First-principles data

Crystal & Space group & System & Functional & Remark & Result \\
\hline
AuO & P21/c & (110)-oriented surface, slab thickness = 14.0 Å & SCAN+rVV10 & doubtful & WF 6.54 eV \\
AgNCO & P21/m & arsenic-on-oxygen substitution, on 1 of 8 sublattice sites & rVV10 & doubtful: it relaxed to a cell whose proportions differ from the given one's by over 8% & cell spin magnetic moment 1 μB; largest local spin magnetic moment μ_spin 0.122 μB \\
MgAuO2 & Cmmm & - & HSE & doubtful & calculated energy gap 0.35 eV \\
PtAgBi6 & R-3 & - & r²SCAN & - & compression modulus 47 GPa \\
MgV2O4 & P3m1 & tin-on-vanadium substitution (site 6 of 6), on 1 of 12 sublattice sites & vdW-DF-cx & doubtful: it includes the strain energy of another functional's geometry & energy of substitution 2.19 eV \\
La2Pt3GaSi4 & C222 & - & WC & - & near-Fermi-level density of states (DOS, window half-width ≈ 0.4 eV) 0.335 states/eV per atom \\
L10 titanium aluminide & - & tin-on-titanium substitution, on 1 of 16 sublattice sites & GGA-PBEsol & - & near-Fermi-level density of states (DOS, window half-width ≈ 0.4 eV) 0.825 states/eV per atom \\
Ti2NbSi6 & C222 & (001)-oriented surface, slab thickness = 13.1 Å & r²SCAN+D3(BJ) & - & WF 3.78 eV \\
AlB2N3 & P63/mcm & two-dimensional (2D) nanosheet, 5-layer slab & r²SCAN+rVV10 & - & cleavage energy Ecl 0.32 J/m2 \\
YbBi2O4I & P4/mmm & - & r²SCAN & doubtful & near-Fermi-level density of states (DOS, window half-width ≈ 0.4 eV) 1.434 states/eV per atom \\
Ta2Nb2CN3 & P-3m1 & (11-20) surface, 4.6 Å film & TASK & - & near-Fermi-level density of states (DOS, window half-width ≈ 0.2 eV) 0.409 states/eV per atom \\
Zr3PtPd2Zn3 & P31m & silver-on-palladium substitution, on 1 of 6 sublattice sites & r²SCAN & - & near-Fermi-level density of states (DOS, window half-width ≈ 0.4 eV) 0.667 states/eV per atom \\
Co3Ga4 & R-3m & - & GGA-PBEsol & - & ΔEf -0.31 eV/atom \\
TiTa3Mn8 & P3m1 & vanadium-on-tantalum substitution (next to 12 Mn, 3 Ta and 1 Ti), on 1 of 9 sublattice sites & GGA-PBEsol & - & near-Fermi-level density of states (DOS, window half-width ≈ 0.4 eV) 1.403 states/eV per atom; largest local spin magnetic moment μ_spin 0.000 μB; spin polarization P close to the Fermi level 0.12 % \\
SrPdAgGe2 & I-4m2 & cobalt-on-palladium substitution, on 1 of 5 sublattice sites & GGA-PBEsol & - & energy of substitution 1.21 eV \\
Mo2Ru3Ni & P3m1 & (11-20) surface, 4.1 Å film & r²SCAN+rVV10 & - & specific surface energy 3.11 J/m2 \\
Hf2TiSi2 & P4/mbm & (100)-oriented surface, slab thickness = 10.1 Å & r²SCAN & - & WF 3.76 eV \\
MnPt5P & P4/mmm & neutral nitrogen at an interstitial site, supercell size: 28 atoms & r²SCAN & - & largest host-atom relaxation distance 0.130 Å \\
TaMoIr2 & P4/mmm & Pt substituting for Ir, 1 in 16 & HSE & - & energy of substitution -0.33 eV \\
MgRuGa & Amm2 & (100)-oriented surface, slab thickness = 6.3 Å & r²SCAN+SOC & - & WF 4.33 eV \\
hexagonal YH3O3 & P63/m & (0001) surface, 8.7 Å film & SCAN & - & CBM depth below vacuum 1.18 eV \\
LuTaO4 & I41/a & - & GGA-PBEsol & - & photon energy at which the absorption coefficient reaches 10 μm⁻¹ 4.647 eV; optical reflectivity at a wavelength of 589 nm 16.33 %; real refractive index (589 nm) 2.356; extinction coefficient κ (λ = 589 nm) 0.000; real refractive index (193 nm) 2.750; extinction coefficient κ (λ = 193 nm) 0.804 \\
Hf2RhAl3 & R-3m & - & optB86b-vdW & - & near-Fermi-level density of states (DOS, window half-width ≈ 0.4 eV) 0.767 states/eV per atom \\
Ba2CaS3 & Immm & (100) surface, 8.6 Å film & PET-MAD-S 1.6 (machine-learned potential) & - & specific surface energy 0.77 J/m2 \\